First-principles data

r²SCAN predicts that YAuOSe [P4/nmm, #129] has an ab-plane effective electron mass of 0.24 m₀ and a me* along c of 0.26 m₀. r²SCAN predicts that In2GeF6 [P-3m1, #164] has an ab-plane effective electron mass of 0.46 m₀ and a me* along c of 0.73 m₀.